Q: What does r2SCAN+U give for Ba4 K1 O12 U3 (space group Im-3m, no. 229)?
A: The electron effective mass m_n* (density of states) is 12 mₑ, the electron effective density of states (Nc) at 300 K is 1.1e+21 cm^-3, the spacing of the two lowest conduction bands in the spin channel of the CBM is 0.00 eV, the m_h* (DOS) is 45 mₑ, the N_v at 300 K is 7.6e+21 cm^-3 and the spacing between the uppermost valence band and the next one of like spin is 0.00 eV.